DFT results

| compound | space group | case | theory | result |
|---|---|---|---|---|
| PS2 | P2_1 | - | r2SCAN+D3(BJ) | highest Γ-point phonon frequency of the simulation cell 496.1 cm^-1 |
| ZnAt2 | C2/c | - | r2SCAN+D3(BJ) | highest Γ-point phonon frequency of the simulation cell 185.8 cm^-1 |
| Hg3ZnTe4 | Amm2 | - | Stillinger-Weber (force field) | highest Γ-point phonon frequency of the simulation cell 253.7 cm^-1 |
| HgMg3STe3 | Amm2 | - | DFT-r2SCAN | highest Γ-point phonon frequency of the simulation cell 322.0 cm^-1 |
| Mg3NiO4 | Pm-3m | -1.5% uniaxial strain along [110] | rigid-ion Morse (force field) | highest Γ-point phonon frequency of the simulation cell 708.9 cm^-1; energy relative to the unstrained structure 1.809 meV/atom; uniaxial stress (tension positive) -4.131 GPa |
| Cu2MnI4 | I-42m | at the lattice parameters of Cu2CoI4 | MACE-MPA-0 (machine-learned potential) | highest Γ-point phonon frequency of the simulation cell 179.8 cm^-1 |
| Li3AgSr4As4 | I-42m | - | DFT (LDA) | highest Γ-point phonon frequency of the simulation cell 401.4 cm^-1; energy relative to the composition-weighted average of LiSrAs and AgSrAs in their P4/nmm forms -6.199 meV/atom |
| CaMg3H4N4 | P2 | - | DFT-r2SCAN | highest Γ-point phonon frequency of the simulation cell 3282 cm^-1 |
| AlW2Ti | Imm2 | - | MACE-MPA-0 (machine-learned potential) | highest Γ-point phonon frequency of the simulation cell 303.2 cm^-1 |
| GaAlIn2As4 | P2/m | - | PET-MAD-S 1.6 (machine-learned potential) | highest Γ-point phonon frequency of the simulation cell 284.4 cm^-1 |
| ScInCl4Br2 | C2 | - | DFT (LDA) | highest Γ-point phonon frequency of the simulation cell 324.5 cm^-1 |
| Ga2CO | P-4m2 | - | HISS | highest Γ-point phonon frequency of the simulation cell 806.7 cm^-1 |
| chalcopyrite AgInS2 | - | - | DFT-HSE06 | highest Γ-point phonon frequency of the simulation cell 331.0 cm^-1 |
| PtCoCuAl2 | Cm | - | EAM (force field) | highest Γ-point phonon frequency of the simulation cell 330.4 cm^-1 |
| TaP | I41md | - | DFT-HSE06 | highest Γ-point phonon frequency of the simulation cell 423.3 cm^-1 |
| TiS3 | P2_1/m | - | PET-OMat-S+D3(BJ) (machine-learned potential) | highest Γ-point phonon frequency of the simulation cell 543.6 cm^-1 |